Compound & Case & Functional & Remark & Result \\
\hline
bulk ZnO (P63mc) in which scandium occupies 2.78% of the zinc positions (impurity density 1.2×10²¹ cm⁻³) & periodic array of neutral dopants, at the undoped r2SCAN lattice, no spin-orbit coupling & DFT (r2SCAN) & not checked against measurements & E$_F$ relative to the CB edge (undoped host, rigid bands, equal number of added electrons) 1.216 eV; density of states at the Fermi energy for a rigid-band model of the pristine host with equal electron density 2e+21 per eV per cm³ \\
InP:S (F-43m, [S] = 1.2×10²¹ cm⁻³, 6.25% of the P sublattice) & periodic array of neutral dopants, at the undoped r2SCAN+rVV10 lattice, no spin-orbit coupling & DFT (r2SCAN) & not checked against measurements; the sampled k-points may miss some valleys & electron Fermi energy referenced to the conduction band edge 1.033 eV \\
bulk GaN (P63mc) in which sulfur occupies 2.78% of the nitrogen positions (impurity density 1.2×10²¹ cm⁻³) & periodic array of neutral dopants, at the undoped r2SCAN lattice, no spin-orbit coupling & LAK on r2SCAN geometries & not checked against measurements & electron Fermi energy referenced to the conduction band edge 1.277 eV \\
InAs:Sn (F-43m, [Sn] = 1.1×10²¹ cm⁻³, 6.25% of the In sublattice) & periodic array of neutral dopants, at the undoped r2SCAN+rVV10 lattice, no spin-orbit coupling & DFT (r2SCAN) & not checked against measurements; the sampled k-points may miss some valleys & electron Fermi energy referenced to the conduction band edge 1.377 eV \\
ZnO (P63mc) with Ga on 6.25% of the Zn sites (2.6×10²¹ cm⁻³) & periodic array of neutral dopants, at the undoped r2SCAN lattice, no spin-orbit coupling & TASK on r2SCAN geometries & not checked against measurements & electron Fermi energy referenced to the conduction band edge 1.724 eV \\
antimony-doped 3C-SiC (F-43m) with [Sb_Si] = 7.6×10²⁰ cm⁻³ (1.56% of that sublattice) & periodic array of neutral dopants, at the undoped r2SCAN lattice, no spin-orbit coupling & DFT (r2SCAN) & not checked against measurements & E$_F$ relative to the CB edge (undoped host, rigid bands, equal number of added electrons) 0.421 eV; density of states at the Fermi energy for a rigid-band model of the pristine host with equal electron density 2.9e+21 per eV per cm³ \\
hexagonal GaN (P63mc) in which Ge substitutes for 2.08% of the Ga (dopant concentration 9.2×10²⁰ cm⁻³) & periodic array of neutral dopants, at the undoped r2SCAN lattice, no spin-orbit coupling & DFT (r2SCAN) & not checked against measurements & height of the Fermi level above the conduction band bottom in the undoped crystal with the same free-electron density and a uniform neutralising background 1.177 eV \\
crystalline InGaZnO$_4$ (R3m) at a substitutional Ge doping level of 3.1×10²¹/cm³ (Zn-site fraction 25%) & crystal with Ga and Zn in separate layers, periodic array of neutral dopants, at the undoped r2SCAN lattice, no spin-orbit coupling & DFT (r2SCAN) & not checked against measurements & E$_F$ relative to the CB edge (undoped host, rigid bands, equal number of added electrons) 2.683 eV; density of states at the Fermi energy for a rigid-band model of the pristine host with equal electron density 5.6e+21 per eV per cm³ \\
phosphorus-doped SiGe (F-43m) with a dopant concentration of 7.3×10²⁰ atoms/cm³ (3.12% of the germanium replaced) & ordered alloy, periodic array of neutral dopants, at the undoped r2SCAN lattice, no spin-orbit coupling & DFT (r2SCAN) & not checked against measurements & height of the Fermi level above the conduction band bottom in the undoped crystal with the same free-electron density and a uniform neutralising background 0.234 eV \\
Ga-site-doped InGaZnO$_4$ (R3m, Sn/(Sn + Ga) = 4 at.%, N_Sn = 4.9×10²⁰ cm⁻³) & crystal with Ga and Zn in separate layers, periodic array of neutral dopants, at the undoped r2SCAN lattice, no spin-orbit coupling & LAK on r2SCAN geometries & not checked against measurements & electron Fermi energy referenced to the conduction band edge 0.749 eV \\
GaAs (F-43m) with Te on 3.7% of the As sites (8.1×10²⁰ cm⁻³) & periodic array of neutral dopants, at the undoped r2SCAN lattice, no spin-orbit coupling & DFT (r2SCAN) & not checked against measurements; the sampled k-points may miss some valleys & electron Fermi energy referenced to the conduction band edge 0.746 eV \\
antimony-doped 3C-SiC (F-43m) with [Sb_C] = 4.5×10²⁰ cm⁻³ (0.926% of that sublattice) & periodic array of neutral dopants, at the undoped r2SCAN lattice, no spin-orbit coupling & DFT (r2SCAN) & not checked against measurements & E$_F$ relative to the CB edge (undoped host, rigid bands, equal number of added electrons) 0.305 eV; density of states at the Fermi energy for a rigid-band model of the pristine host with equal electron density 2.3e+21 per eV per cm³ \\